First-principles data

Within r2SCAN meta-GGA, YIr2Ga2 (space group I4/mmm, no. 139) is found to have an enthalpy of formation of -0.7 eV per atom.

Rb2KNpF6 (space group P2_1/c, no. 14) was studied in r2SCAN meta-GGA, where its enthalpy of formation equals -3.4 eV per atom.